Simulation summary

r2SCAN meta-GGA predicts that an In atom (bonded to 5 O; 3.45 Å from the defect) at an O vacancy (charge 0; the missing O was bonded to 2 Ga and 1 Zn; nearest metals Ga at 1.4 Å, Ga at 1.5 Å, Zn at 2.8 Å, In at 2.9 Å and In at 3.4 Å) in a-InGaZnO4 (remark: not checked against measurements; a learned potential made the glass; includes a lasting rearrangement of the glass; with the core hole its sign may differ) has an initial-state In 1s binding-energy shift (relative to its element's mean in the defect-free film) of 0.05 eV and an initial-state In 1s binding-energy shift (relative to the same atom without the defect) of -0.36 eV.
r2SCAN meta-GGA predicts that an In atom (neighbours O at 2.08, 2.11, 2.11, 2.14 and 2.34 Å; nearest metal In at 3.30 Å; 2.76 Å from the defect) at interstitial H (charge +1; as a hydroxyl; nearest metals Ga at 2.4 Å, In at 2.7 Å, In at 2.8 Å, Ga at 2.9 Å and Zn at 3.0 Å) in In-Ga-Zn oxide (amorphous, 2:1:1 metal atomic ratio) (remark: not checked against measurements; a learned potential made the glass; without the cell's charged background, about 0.2 eV higher per unit of positive charge; with the core hole its sign may differ) has an initial-state In 1s binding-energy shift (relative to its element's mean in the defect-free film) of -0.01 eV and an initial-state In 1s binding-energy shift (relative to the same atom without the defect) of 0.36 eV.
r2SCAN meta-GGA predicts that an In atom (bonded to 5 O; to 6 O without the defect; 3.89 Å from the defect) at an O vacancy (charge +2; the missing O was bonded to 2 In and 1 Ga; nearest metals Ga at 1.9 Å, In at 2.2 Å, In at 2.2 Å, In at 3.4 Å and In at 3.8 Å) in amorphous In-Ga-Zn oxide (In:Ga:Zn = 3:1:1) (remark: not checked against measurements; a learned potential made the glass; includes a lasting rearrangement of the glass; without the cell's charged background, about 0.2 eV higher per unit of positive charge; with the core hole its sign may differ) has an initial-state In 1s binding-energy shift (relative to its element's mean in the defect-free film) of 0.35 eV and an initial-state In 1s binding-energy shift (relative to the same atom without the defect) of 0.19 eV.
r2SCAN meta-GGA predicts that an In atom (bonded to 5 O; to 6 O without the defect; 2.58 Å from the defect) at an O vacancy holding two H (charge +2; as one H on metal and a hydroxyl; the missing O was bonded to 4 In; nearest metals In at 2.1 Å, In at 2.5 Å, In at 2.8 Å, In at 2.9 Å and In at 3.5 Å) in a-In2O3 (remark: not checked against measurements; a learned potential made the glass; without the cell's charged background, about 0.2 eV higher per unit of positive charge; with the core hole its sign may differ) has an initial-state In 1s binding-energy shift (relative to its element's mean in the defect-free film) of 0.23 eV and an initial-state In 1s binding-energy shift (relative to the same atom without the defect) of 0.34 eV.
r2SCAN meta-GGA gives an In atom (bonded to 6 O; 2.89 Å from the defect) at interstitial H (charge +1; as a hydroxyl; nearest metals In at 2.5 Å, In at 2.6 Å, In at 2.6 Å, In at 2.9 Å and In at 3.1 Å) in In-Ga-Zn oxide (amorphous, 10:1:1 metal atomic ratio) (remark: not checked against measurements; a learned potential made the glass; without the cell's charged background, about 0.2 eV higher per unit of positive charge; with the core hole its sign may differ) an initial-state In 1s binding-energy shift (relative to its element's mean in the defect-free film) of -0.16 eV and an initial-state In 1s binding-energy shift (relative to the same atom without the defect) of 0.21 eV.
r2SCAN meta-GGA gives an In atom (bonded to 5 O and 1 H; to 5 O without the defect; 2.16 Å from the defect) at an O vacancy holding one H (charge +1; as H on metal; the missing O was bonded to 1 In, 1 Ga and 1 Zn; nearest metals Ga at 2.0 Å, Zn at 2.0 Å, In at 2.2 Å, In at 3.2 Å and In at 3.3 Å) in In-Ga-Zn oxide (amorphous, 4:2:3 metal atomic ratio) (remark: not checked against measurements; a learned potential made the glass; includes a lasting rearrangement of the glass; without the cell's charged background, about 0.2 eV higher per unit of positive charge; with the core hole its sign may differ) an initial-state In 1s binding-energy shift (relative to its element's mean in the defect-free film) of 0.67 eV and an initial-state In 1s binding-energy shift (relative to the same atom without the defect) of 0.92 eV.
r2SCAN meta-GGA predicts that an In atom (bonded to 5 O; 3.96 Å from the defect) at an O vacancy (charge +2; the missing O was bonded to 1 In and 2 Ga; nearest metals Ga at 2.1 Å, Ga at 2.3 Å, Ga at 2.5 Å, In at 2.9 Å and Ga at 2.9 Å) in In-Ga-Zn oxide (amorphous, 1:4:1 metal atomic ratio) (remark: not checked against measurements; a learned potential made the glass; without the cell's charged background, about 0.2 eV higher per unit of positive charge; with the core hole its sign may differ) has an initial-state In 1s binding-energy shift (relative to its element's mean in the defect-free film) of 0.15 eV and an initial-state In 1s binding-energy shift (relative to the same atom without the defect) of 0.14 eV.